orthorhombic vanadium niobium carbide (V3NbC4) (Cmmm) was studied in optB88-vdW, where its average DOS within approximately ±0.2 eV of the Fermi level equals 0.507 states/eV per atom. tetragonal ordered W0.875Mo0.125 (P-4m2) (uniaxial ε_[110] = +3%, ε⊥ = 0) was studied in PBEsol, where its average DOS within approximately ±0.2 eV of the Fermi level equals 0.353 states/eV per atom, its strain energy Es equals 20.16 meV atom⁻¹ and its uniaxial stress σ (positive in tension) equals 13.22 GPa. rock-salt SiC (Fm-3m) was studied in PBEsol, where its average DOS within approximately ±0.2 eV of the Fermi level equals 0.140 states/eV per atom and its relative energy E_rel (reference: Cm structure) equals -193.9 meV atom⁻¹. VTiCN (R3m) (-1% uniaxial strain along [0001]) was studied in PBE, where its average DOS within approximately ±0.2 eV of the Fermi level equals 0.404 states/eV per atom and its average band velocity magnitude at EF equals 4.521 10⁵ m/s. Within PBEsol, monoclinic Co3NiGeSi3 (Pm) (lattice parameters set to Pt3NiGeSi3 values) is found to have an average DOS within approximately ±0.2 eV of the Fermi level of 0.605 states/eV per atom. Within PBE, δ′-LiAl3 is found to have an average DOS within approximately ±0.2 eV of the Fermi level of 0.317 states/eV per atom and an average band velocity magnitude at EF of 11.98 10⁵ m/s. monoclinic Zr2CN (C2/m) ((001)-plane biaxial strain: +2.4%) was studied in r²SCAN, where its average DOS within approximately ±0.2 eV of the Fermi level equals 0.255 states/eV per atom, its strain energy Es equals 23.11 meV atom⁻¹ and its mean in-plane stress σ∥ (positive = tensile) equals 11.84 GPa. Within LDA, hexagonal yttrium iron oxide (YFeO3) (P63/mmc) (remark: not the ground state) is found to have an average DOS within approximately ±0.2 eV of the Fermi level of 0.742 states/eV per atom, a spin polarization P close to the Fermi level of -70.19 % and a largest on-site spin moment of 2.615 μ_B. NbWTe4 (P-6m2) (-3% biaxial strain in the (0001) plane) was studied in LDA, where its average DOS within approximately ±0.2 eV of the Fermi level equals 0.686 states/eV per atom. monoclinic Ag4PdAuSn2 intermetallic (Pm) was studied in TPSS, where its average DOS within approximately ±0.2 eV of the Fermi level equals 0.308 states/eV per atom. hexagonal CaCdPb intermetallic (P-62m) (+2% [1-100] uniaxial strain) was studied in PBE+D3, where its average DOS within approximately ±0.2 eV of the Fermi level equals 0.222 states/eV per atom, its strain energy Es equals 1.366 meV atom⁻¹ and its uniaxial stress σ (positive in tension) equals 0.871 GPa. Within PBEsol, tetragonal ordered Sn0.25Si0.75 (P-4m2) (lattice parameters set to GeSi3 values) (remark: doubtful) is found to have an average DOS within approximately ±0.2 eV of the Fermi level of 0.033 states/eV per atom.